Crystal	Symmetry	Method	Result
Al1 Ba2 Ge3 Zn4	P4̄m2, tetragonal	r²SCAN	interband ε2 (3 eV) 20; interband ε2 (5 eV) 6.6
La1 Pt4 Si12	Im3̄, cubic	r²SCAN	interband ε2 (0.5 eV) 109; interband ε2 (0.75 eV) 67; interband ε2 (1 eV) 43; interband ε2 (1.25 eV) 22; interband ε2 (1.5 eV) 13; interband ε2 (2 eV) 11
Ag1 Au3 Ba2 Ge4	P4̄m2, tetragonal	r²SCAN	interband ε2 (3 eV) 11; interband ε2 (5 eV) 7.2
Sc3Pd7Si4	C2/m	r²SCAN	interband ε2 (3 eV) 12; interband ε2 (5 eV) 6.6
Si6 Sr1	Cmcm, orthorhombic	r²SCAN	interband ε2 (3 eV) 30; interband ε2 (5 eV) 11
Ir2 La1 Ta1 Ti1	I4̄m2, tetragonal	r²SCAN	interband ε2 (3 eV) 12; interband ε2 (5 eV) 13
In1 Mg2 Sr3	P3̄m1, trigonal	r²SCAN	interband ε2 (0.5 eV) 68; interband ε2 (0.75 eV) 21; interband ε2 (1 eV) 15; interband ε2 (1.25 eV) 13; interband ε2 (1.5 eV) 16; interband ε2 (2 eV) 15
Mn2Co2RhPtAl2	P-4m2	r²SCAN	interband ε2 (3 eV) 17; interband ε2 (5 eV) 8.0
Cu3 Ga8 Lu3	Immm, orthorhombic	r²SCAN	interband ε2 (0.5 eV) 65; interband ε2 (0.75 eV) 40; interband ε2 (1 eV) 36; interband ε2 (1.25 eV) 42; interband ε2 (1.5 eV) 35; interband ε2 (2 eV) 33
As3 Ba1 Zn1 Zr1	P2₁/m, monoclinic	r2SCAN+rVV10	interband ε2 (3 eV) 7.7; interband ε2 (5 eV) 11
Pd1 S4 Zr2	Fd3̄m, cubic	r²SCAN	interband ε2 (0.5 eV) 15; interband ε2 (0.75 eV) 8.7; interband ε2 (1 eV) 9.3; interband ε2 (1.25 eV) 17; interband ε2 (1.5 eV) 15; interband ε2 (2 eV) 14
Pd1 Pt1 Sc2	Fm3̄m, cubic	r²SCAN	interband ε2 (3 eV) 3.5; interband ε2 (5 eV) 17